compound  method  interfacial energy per unit area (γ_int) [J/m2]
Zr₂Ni/AlGaAs₂(001) contact  r2SCAN  -0.32
YTe/Si(111) contact  r2SCAN  0.43
W/CdS(0001̄) contact  r2SCAN  1.23
ScH2 on AlN(10-10)  r2SCAN  2.07